formula; symmetry; system; theory; remark; result
MnFe4; R-3m; (0001) slab, 8.0 Å slab; DFT (r2SCAN); -; work function 3.8 eV
ScZrNi4Al2; P-6m2; -; PET-OMat-S (machine-learned potential); -; "shear modulus (Hill average) 56.65 GPa; Young's modulus (Hill average) 148.7 GPa; elastic constant C11 220.1 GPa; elastic constant C12 103.4 GPa; elastic constant C13 85.74 GPa; elastic constant C33 203.9 GPa"
KAcSeTe; R3m; -; DFT-PBEsol; -; "hole mass (harmonic mean over directions) 0.521 m_e; shear modulus (Hill average) 16.27 GPa; Young's modulus (Hill average) 40.84 GPa; elastic constant C11 57.02 GPa; elastic constant C12 17.83 GPa"
CsLiI2; P4/nmm; (1 0 0) slab, 11.0 Å slab; DFT (r2SCAN); -; electron affinity 1.5 eV
Hf2ZrIrAu2Al3; Amm2; Nb-on-Zr substitution (Nb_Zr), substituted fraction x = 1/4; hybrid DFT (HSE06); -; density of states within about 0.4 eV of the Fermi level 0.384 states/eV per atom
Pt2Cu4Al9; R3; -; DFT-PBEsol; -; density of states within about 0.4 eV of the Fermi level 0.235 states/eV per atom
SrCa2ZnN; Pmmm; C-on-N substitution (C_N), substituted fraction x = 1/6; DFT (r2SCAN); -; density of states within about 0.4 eV of the Fermi level 0.698 states/eV per atom
Co5Pt4Ni4; I4/m; (1 0 1) slab, 10.2 Å slab; DFT-PBEsol; -; "density of states within about 0.2 eV of the Fermi level 1.272 states/eV per atom; spin polarisation near the Fermi level -69.27 %; largest spin moment on one atom 2.005 μB"
Pd4AuIn3; P4/mmm; -; hybrid DFT (HSE06); -; density of states within about 0.4 eV of the Fermi level 0.301 states/eV per atom
MgZn5Se4Te2; P31m; (10-10) slab, 18.5 Å slab; HISS; doubtful: it includes the strain energy of another functional's geometry; surface energy 0.3 J/m²
CaPdIn5; P4/mmm; neutral Pd vacancy, 28-atom cell, from the pure elements; MACE-MPA-0 (machine-learned potential); -; defect formation energy 1.7 eV
MnFe3Sn2F12; C2; -; DFT (r2SCAN); -; volume 14 Å³ per atom
Ta3WAs4; Cc; -; DFT-PBEsol; -; "density of states within about 0.4 eV of the Fermi level 0.417 states/eV per atom; energy of mixing from WAs and TaAs in the Pnma structure -5.814 meV/atom"
Ni7Al; Fm-3m; neutral Ni vacancy (next to 12 Ni), 32-atom cell, Al-rich; r2SCAN+rVV10; doubtful: it includes the strain energy of another functional's geometry; defect formation energy 1.7 eV
Sn5GeSi4; Cm; neutral Ge antisite on the Si site (Ge_Si) (next to 4 Sn), cell size N_atoms = 30; PBEsol+D3(BJ); -; "calculated widest gap near the Fermi level 0.214 eV; calculated gap between filled and empty levels 0.214 eV"
TiHf5C5N; P2/m; neutral C interstitial, 24-atom cell, from the pure elements; r2SCAN+SOC; doubtful: it includes the strain energy of another functional's geometry; defect formation energy 4.2 eV